orthorhombic KNbO₃, +2% [100] uniaxial strain by DFT-PBE -> energy relative to the unstrained cell 4.216 meV/atom, uniaxial stress, positive in tension 5.116 GPa
rhombohedral NbMoCN (No. 160), biaxially strained by -3% in the (0001) plane, cell otherwise fixed by PET-OMat-S (machine-learned potential) -> energy relative to the unstrained cell 39.32 meV/atom, mean in-plane stress, positive in tension -21.32 GPa
CdI2-type MgI₂ (No. 164), under biaxial strain of -2% in the (0001) plane by CHGNet 0.3.0+D3(BJ) (machine-learned potential) -> energy relative to the unstrained cell 2.972 meV/atom, mean in-plane stress, positive in tension -0.784 GPa
rock-salt TaC, under biaxial strain of +0.75% in the (110) plane by PET-OMat-S (machine-learned potential) -> energy relative to the unstrained cell 2.265 meV/atom, mean in-plane stress, positive in tension 4.229 GPa
MoCr2Si6 (C222), +1% biaxial strain in the (001) plane, other dimensions held by PET-OMat-S (machine-learned potential) -> energy relative to the unstrained cell 3.532 meV/atom, mean in-plane stress, positive in tension 4.382 GPa
Mo6GaAs (Pm-3), -1% biaxial strain in the (001) plane by DFT-PBE -> energy relative to the unstrained cell 4.624 meV/atom, mean in-plane stress, positive in tension -4.748 GPa
tetragonal RbCuMnS₂ (No. 119), under biaxial strain of -4.5% in the (001) plane by CHGNet 0.3.0 (machine-learned potential) -> energy relative to the unstrained cell 7.211 meV/atom, mean in-plane stress, positive in tension -1.189 GPa
rhombohedral Y₃AlO₆ (No. 146), uniaxially strained by -3.6% along [112̄0], zero transverse strain by PET-MAD-S 1.6 (machine-learned potential) -> energy relative to the unstrained cell 15.70 meV/atom, uniaxial stress, positive in tension -11.13 GPa